r2SCAN with independent particles and HSE06's gap, where absorption reaches 1 per μm run on Ca2SiSe4 (Pnma), gap: HSE06, wavelength: 589, thickness: 500 (remark: 0.37 eV above the gap) finished: photon energy at α = 1 × 10⁴ cm⁻¹ = 3.82 eV
r2SCAN+U with independent particles and r2SCAN+U's gap, where absorption reaches 1 per μm run on TiV2O4 (titanium vanadium oxide) (Fd-3m), gap: own, wavelength: 589, thickness: 500 (remark: by direct transitions alone, 0.12 eV above the indirect gap) finished: photon energy at α = 1 × 10⁴ cm⁻¹ = 1.44 eV
r2SCAN with independent particles and HSE06's gap, where absorption reaches 1 per μm run on Mg2ZnS3 (magnesium zinc sulfide) (Cmc21), gap: HSE06, wavelength: 589, thickness: 500 finished: photon energy at α = 1 × 10⁴ cm⁻¹ = 4.21 eV
r2SCAN with independent particles and HSE06's gap, where absorption reaches 1 per μm run on CaFe2O4-type SrIn2O4, gap: HSE06, wavelength: 589, thickness: 500 (remark: by direct transitions alone, 0.31 eV above the indirect gap) finished: photon energy at α = 1 × 10⁴ cm⁻¹ = 3.78 eV
r2SCAN with independent particles and HSE06's gap, where absorption reaches 1 per μm run on MgZnO2 (P3m1), gap: HSE06, wavelength: 589, thickness: 500 finished: photon energy at α = 1 × 10⁴ cm⁻¹ = 3.54 eV
r2SCAN with independent particles and HSE06's gap, where absorption reaches 1 per μm run on Ga7SbSe20 (Cm), gap: HSE06, wavelength: 589, thickness: 500 (remark: by direct transitions alone, 0.27 eV above the indirect gap) finished: photon energy at α = 1 × 10⁴ cm⁻¹ = 1.84 eV
r2SCAN with independent particles and HSE06's gap, where absorption reaches 1 per μm run on Cs2Ag2ZrTe4 (cesium silver zirconium telluride) (C222), gap: HSE06, wavelength: 589, thickness: 500 (remark: by direct transitions alone, 0.63 eV above the indirect gap) finished: photon energy at α = 1 × 10⁴ cm⁻¹ = 2.48 eV
r2SCAN with independent particles and HSE06's gap, where absorption reaches 1 per μm run on ScInS3 (scandium indium sulfide) (Cmc21), gap: HSE06, wavelength: 589, thickness: 500 (remark: by direct transitions alone, 0.26 eV above the indirect gap) finished: photon energy at α = 1 × 10⁴ cm⁻¹ = 3.05 eV